First-principles data

According to r2SCAN, an O atom (bonded to 2 Ga and 1 Zn at 1.83 to 1.94 Å) in low-density a-InGaZnO4 (ρ = 5.24 g/cm³) (quenched structure 4, no defects) (remark: such values missed their lab check; a learned potential made the glass) has a quadrupole coupling C_Q of ¹⁷O of 4.89 MHz and a field-gradient asymmetry η of 0.67.